When LiCo₂AlO₄ in C2/m is calculated with DFT (PBE), the calculated band gap Eg is 0.00 eV.

When NaBiHf₂O₆ in Fm3̄m is calculated with LAK, the calculated band gap Eg is 1.54 eV.

When ZrSnGeSi3N8 in R3m (+2.4% uniaxial strain along [0001], other dimensions held) is calculated with PBE0@PBE, the calculated band gap Eg is 2.59 eV.

When HgPbSe₂ in P4/mmm (in the unit cell of HgPbS₂) is calculated with PBE+D3(BJ), the calculated band gap Eg is 0.00 eV.

We ran PW91 on TaSbO₅ in I4mm and found that its calculated band gap Eg is 1.90 eV.

We ran hybrid DFT (HSE06) on YGaN₂ in P3m1 (in the unit cell of InGaN₂) and found that its calculated band gap Eg is 2.28 eV.

We ran DFT (PBEsol) on cubic InN (+2% uniaxial deformation along [111]) and found that its calculated band gap Eg is 0.00 eV. As measured, unstrained InN (zincblende, F-43m) has a band gap of 0.61 eV (direct).

We ran DFT (PBE) on Hf₃SnO₈ in Amm2 ((001) biaxial strain, ε = +1.2%) and found that its calculated band gap Eg is 2.95 eV.